{"compound": "HgZn(AsO4)(OH)", "space_group": "Pnma", "method": "DD-r2SCANH with spin-orbit coupling", "excess of the smallest direct bandgap over the fundamental bandgap at the DD-r2SCANH level [eV]": 0.11}
{"compound": "K2AuNbO4", "space_group": "Amm2", "method": "DD-r2SCANH with spin-orbit coupling", "excess of the smallest direct bandgap over the fundamental bandgap at the DD-r2SCANH level [eV]": 0.26}
{"compound": "Na2MgSnS4", "space_group": "P2/m", "method": "DD-r2SCANH with spin-orbit coupling", "excess of the smallest direct bandgap over the fundamental bandgap at the DD-r2SCANH level [eV]": 0.23}
{"compound": "ScCuAsI", "space_group": "P-3m1", "method": "DD-r2SCANH with spin-orbit coupling", "excess of the smallest direct bandgap over the fundamental bandgap at the DD-r2SCANH level [eV]": 0.57}
{"compound": "Rb2NaBiBr6", "space_group": "Fm-3m", "method": "DD-r2SCANH with spin-orbit coupling", "excess of the smallest direct bandgap over the fundamental bandgap at the DD-r2SCANH level [eV]": 0.32}
{"compound": "Ba2CaNbO5(OH)", "space_group": "Cm", "method": "DD-r2SCANH with spin-orbit coupling", "excess of the smallest direct bandgap over the fundamental bandgap at the DD-r2SCANH level [eV]": 0.00}
{"compound": "BaMg(CO3)2", "space_group": "R-3", "method": "DD-r2SCANH with spin-orbit coupling", "excess of the smallest direct bandgap over the fundamental bandgap at the DD-r2SCANH level [eV]": 0.02}
{"compound": "Ca3SnO", "space_group": "P63/mmc", "method": "DD-r2SCANH with spin-orbit coupling", "excess of the smallest direct bandgap over the fundamental bandgap at the DD-r2SCANH level [eV]": 0.05}
{"compound": "GaAlBr2Cl2", "space_group": "Fmm2", "method": "DD-r2SCANH with spin-orbit coupling", "excess of the smallest direct bandgap over the fundamental bandgap at the DD-r2SCANH level [eV]": 0.07}
{"compound": "scheelite thorium germanate", "method": "DD-r2SCANH with spin-orbit coupling", "excess of the smallest direct bandgap over the fundamental bandgap at the DD-r2SCANH level [eV]": 0.00}
{"compound": "rubidium tetraperoxoniobate (Rb3Nb(O2)4)", "space_group": "I-42m", "method": "DD-r2SCANH with spin-orbit coupling", "excess of the smallest direct bandgap over the fundamental bandgap at the DD-r2SCANH level [eV]": 0.17}
{"compound": "CsTlO(CO3)", "space_group": "P-6", "method": "DD-r2SCANH with spin-orbit coupling", "excess of the smallest direct bandgap over the fundamental bandgap at the DD-r2SCANH level [eV]": 0.94}